formula & space group & method & result \\
\hline
BaO₆OsTe & P312 & DFT-r2SCAN & mean atoms-in-molecules (AIM) charge on Ba 1.72 e; mean atoms-in-molecules (AIM) charge on Os 2.10 e; mean atoms-in-molecules (AIM) charge on Te 3.16 e; mean atoms-in-molecules (AIM) charge on O -1.16 e \\
Na₃Pa₂Te₆Tl & C2/m & r2SCAN+rVV10 shifted to the HSE06 gap & long-wavelength refractive index 2.68; optical dielectric constant 7.17; n at 589 nm 2.99; birefringence in the long-wavelength limit 0.270; 589 nm birefringence 0.452; direct absorption edge (α = 1 μm⁻¹) 1.61 eV \\